Computed values

| crystal | symmetry | system | theory | mean radial displacement of the defect's first coordination shell (positive outward) [Å] | largest displacement magnitude among host-lattice atoms [Å] |
|---|---|---|---|---|---|
| orthorhombic GaAl7N8 | Amm2 | neutral Va_Ga center, cell size N_atoms = 64 | r2SCAN | 0.058 | 0.301 |
| EuBi2O4Br | P4/mmm | neutral Bi vacancy, 32-atom cell | PBEsol | 0.326 | 0.336 |
| CsCl-type CaPd | Pm-3m | neutral Ca vacancy, 32-atom cell | r2SCAN | 0.123 | 0.214 |
| Fe6CoGe | R-3m | neutral Co vacancy, 32-atom cell | r2SCAN | -0.084 | 0.102 |
| NbWS3Se | Pm | neutral Se vacancy, 36-atom cell | r2SCAN+D3(BJ) | 0.154 | 0.432 |
| monoclinic WMo8Pt3 | P2/m | neutral Va_Pt center (next to 10 Mo and 2 W), cell size N_atoms = 24 | r2SCAN | -0.047 | 0.090 |
| tetragonal VCr3 | P4/mmm | neutral Va_Cr center (next to 8 Cr), cell size N_atoms = 32 | r2SCAN | -0.027 | 0.028 |
| cubic YIrZn4 | F-43m | neutral Ir_Zn center, cell size N_atoms = 24 | r2SCAN | 0.009 | 0.151 |
| monoclinic TiRu3O8 | P2/m | neutral Va_Ru center (site 1 of 2), cell size N_atoms = 48 | r2SCAN | 0.222 | 0.281 |
| trigonal Mg2Pd4In3 | P-3m1 | neutral Va_In center (14-fold site), cell size N_atoms = 36 | r2SCAN | -0.128 | 0.534 |
| Pt5Pd7 | Cm | neutral Pt vacancy (site 2 of 5), 36-atom cell | r2SCAN | -0.051 | 0.088 |
| hexagonal SrPdAu4 | P-6m2 | neutral Va_Au center (6-fold site), cell size N_atoms = 36 | r2SCAN | -0.065 | 0.185 |
| Ta2NbMoSe8 | P-6m2 | neutral Se vacancy (site 2 of 4), 36-atom cell | r2SCAN+rVV10 | 0.473 | 1.614 |
| orthorhombic W2Mo2Ir3Pt | Pmm2 | neutral Va_Ir center (site 3 of 3), cell size N_atoms = 32 | r2SCAN | -0.017 | 0.044 |
| tetragonal NpSbTe | P4/nmm | neutral Va_Te center, cell size N_atoms = 24 | PBEsol | 0.040 | 0.072 |
| Pt4SSe5Te2 | P1 | neutral Se-on-Pt antisite (site 4 of 4), 24-atom cell | r2SCAN+rVV10 | 0.152 | 0.170 |
| rhombohedral Hf4TaC5 | R-3m | neutral Va_C center (site 1 of 3), cell size N_atoms = 30 | r2SCAN | 0.097 | 0.097 |
| tetragonal Sr2PtZn3Ge4 | P-4m2 | neutral Va_Ge center (site 1 of 3), cell size N_atoms = 30 | r2SCAN | 0.016 | 0.081 |
| tetragonal YZr2Ni9 | P4/mmm | neutral Va_Y center, cell size N_atoms = 48 | r2SCAN | -0.180 | 0.265 |
| CaPdIn5 | P4/mmm | neutral In-on-Ca antisite, 28-atom cell | r2SCAN | -0.016 | 0.093 |
| tetragonal Mg2AuAg | P4/mmm | neutral Va_Ag center, cell size N_atoms = 32 | r2SCAN | -0.057 | 0.057 |
| orthorhombic CuInHfSe4 | Imma | neutral Va_In center, cell size N_atoms = 28 | r2SCAN | -0.033 | 0.196 |
| tetragonal Ru2RhNi2Al5 | P4mm | neutral Va_Ru center (8-fold site), cell size N_atoms = 40 | r2SCAN | -0.006 | 0.035 |
| monoclinic MgCdZnSe3 | Cm | neutral Va_Zn center, cell size N_atoms = 36 | r2SCAN | -0.014 | 0.136 |
| orthorhombic Ca5InGa2 | Fmmm | neutral Va_Ca center (14-fold site), cell size N_atoms = 32 | r2SCAN | -0.037 | 0.202 |
| tetragonal BeCdSe2 | I-42d | neutral Va_Cd center, cell size N_atoms = 32 | r2SCAN | 0.143 | 0.154 |
| tetragonal NbPd9Ag2 | P4/mmm | neutral Pd_Ag center, cell size N_atoms = 24 | r2SCAN | -0.014 | 0.023 |
| tetragonal Mg2RhAu | P4/mmm | neutral Mg_Rh center, cell size N_atoms = 32 | r2SCAN | 0.047 | 0.117 |
| LaZnSi | I-4m2 | neutral Zn vacancy, 30-atom cell | r2SCAN | 0.060 | 0.105 |
| tetragonal VZn2Ga | P4/mmm | neutral Zn_V center, cell size N_atoms = 32 | r2SCAN | 0.020 | 0.044 |
| hexagonal U2Ni12P7 | P-6 | neutral Va_P center (7-fold site), cell size N_atoms = 42 | PBEsol | -0.023 | 0.118 |
| Y2Co3Ge | P63/mmc | neutral Y vacancy, 36-atom cell | r2SCAN | -0.048 | 0.851 |